Calculated properties

a Si vacancy near the interface of SiO2 on the polar faces of 4H-SiC (model 3) (3.2 Å into the 4H-SiC from interface 1, the Si face, (0001), of 4H-SiC against SiO2, at a site bonded to 4 C) was studied in DFT (r2SCAN) (remark: one site in one model; a metastable level in HSE06; the defect moves or rebonds away from this site; the same calculation in HSE06 missed its lab check), where its (+1/-1) charge transition level above the VBM of 4H-SiC equals 1.17 eV.